Q: What does SG4 give for Al7P2As3Bi2 (R3m, rhombohedral) ((0001)-plane biaxial strain: +0.8%)?
A: The density of states within about 0.4 eV of the Fermi energy is 0.096 states/eV per atom, the E_strain is 1.144 meV atom⁻¹ and the mean biaxial stress (tension positive) is 1.004 GPa.

Q: What does r2SCAN meta-GGA give for copper chromate (Cmcm, orthorhombic) (uniaxial strain ε = +1.6% along [100]) (remark: doubtful: this method may have relaxed the cell to another structure than the given one)?
A: The density of states within about 0.4 eV of the Fermi energy is 0.291 states/eV per atom.

Q: What does HSE06 hybrid DFT give for Nb16CuPt (Cmmm, orthorhombic) ((010)-plane biaxial strain: +2.4%)?
A: The density of states within about 0.4 eV of the Fermi energy is 0.786 states/eV per atom, the E_strain is 12.24 meV atom⁻¹ and the mean biaxial stress (tension positive) is 4.193 GPa.

Task: estimate the GFN1-xTB (tight binding) result for InB7P6As2 (P3m1, trigonal) ((0001)-plane biaxial strain: -1.6%).
Answer: density of states within about 0.4 eV of the Fermi energy 0.115 states/eV per atom and mean biaxial stress (tension positive) -6.233 GPa

Q: What does DFT (PBEsol) give for Ru3Ir2PdNi6 (Pmm2, orthorhombic)?
A: The density of states within about 0.4 eV of the Fermi energy is 1.565 states/eV per atom.

Q: What does HSE06 hybrid DFT give for FePd8Cu2 (C2/m, monoclinic) ((001)-plane biaxial strain: +1%)?
A: The density of states within about 0.4 eV of the Fermi energy is 0.390 states/eV per atom, the spin polarization near the Fermi level is -47.85 % and the highest spin magnetic moment among all atomic sites is 3.871 μB.

Q: What does DFT (PBEsol) give for Nb3W4Mo (I4/mmm) (at 5 GPa)?
A: The density of states within about 0.4 eV of the Fermi energy is 0.501 states/eV per atom.

Q: What does r2SCAN meta-GGA give for Fe4Ir8In3Ga (Pm-3m, cubic)?
A: The density of states within about 0.4 eV of the Fermi energy is 0.594 states/eV per atom, the spin polarization near the Fermi level is -49.99 % and the highest spin magnetic moment among all atomic sites is 3.442 μB.